Calculated properties

Q: What does revTPSS give for cubic perovskite KMnF3 (Pm-3m)?
A: The formation energy is -2.54 eV/atom.